Calculated properties

crystal, system, theory, remark, charge state stable throughout the band gap of Si0.25Ge0.75 [e]
V_O close to the interface of SiO2 with unstrained Si0.25Ge0.75(001), "in Si0.25Ge0.75, 0.4 Å from interface 2, bonded to 2 Si atoms", r2SCAN meta-GGA, one site in one model; shallow levels aren't counted, 0.00